Computed values

We ran r²SCAN on Ba3Zn5In2O11 [F-43m] and found that its electron Frohlich coupling is 1.56, its electron polaron binding is 80 meV, its electron polaron mass is 0.37 m_e, its hole Frohlich coupling is 5.96 and its mean longitudinal polar phonon is 50 meV.